First-principles data

compound & space group & system & functional & result \\
\hline
CoRuAl₂ & Fm3̄m & - & MACE-MPA-0 (machine-learned potential) & compression modulus 203 GPa \\
ottemannite Sn₂S₃ & Pnma & (010) biaxial strain, ε = +2% & DFT (LDA) & directional harmonic mean hole mass ⟨1/mh*⟩⁻¹ 0.749 mₑ; total energy per atom referenced to zero strain 3.002 meV per atom; average in-plane stress (tensile positive) 1.026 GPa \\
TiGeSiN4 & Cm & - & PET-OMat-S+D3(BJ) (machine-learned potential) & E_form -0.8 eV atom⁻¹ \\
Ta₂NbVSi₂ & P3m1 & - & DFT (PBE) & volume per atom 17 Å3/atom \\